DFT (r2SCAN) run on silicon-I, complex of a C interstitial defect and substitutional Al (C_i–Al_Si), charge 0, C2v symmetry, local vibrational mode: the 2nd highest of 3, shared by the defect's C and Al finished: ¹²C→¹³C isotope shift of the harmonic frequency for the defect's C atom = -21.2 cm⁻¹